Calculated properties

- antiparallel bilayer of CdI2-type ZnCl2 on H-MoTe2 in AbA AcB stacking, sites lettered from the bottom, anions in capitals, strained to a common lattice: LDA (remark: not checked against measurements) total energy referenced to the AbA BaC-stacked structure 46.15 meV per unit cell, interlayer gap Δz between the interfacial atomic planes 3.881 Å, potential step (top vacuum minus bottom vacuum) 71.0 mV
- antiparallel bilayer of PtS2 on H-MoTe2 midway between AbA BaC and AbA CbA stacking, sites lettered from the bottom, anions in capitals, strained to a common lattice: optB86b-vdW (remark: not checked against measurements; sensitive to the choice of valence shells) total energy referenced to the AbA BaC-stacked structure 25.04 meV per unit cell, interlayer gap Δz between the interfacial atomic planes 3.273 Å
- antiparallel bilayer of MgCl2 on H-MoTe2 midway between AbA BaC and AbA CbA stacking, sites lettered from the bottom, anions in capitals, strained to a common lattice: HSE06-D3(BJ) on r2SCAN+rVV10 geometries (remark: not checked against measurements; sensitive to the layer spacing, which this method didn't relax) total energy referenced to the AbA BaC-stacked structure 19.69 meV per unit cell
- bilayer van der Waals heterostructure of ZrS$_{2}$ on H-MoTe$_{2}$ in the antiparallel AbA AcB configuration, sites lettered from the bottom, anions in capitals, strained to a common lattice: r2SCAN+rVV10 (remark: not checked against measurements; rough, as the gap is nearly or fully closed) total energy referenced to the AbA BaC-stacked structure 67.57 meV per unit cell, interlayer gap Δz between the interfacial atomic planes 3.836 Å, potential step (top vacuum minus bottom vacuum) -282.9 mV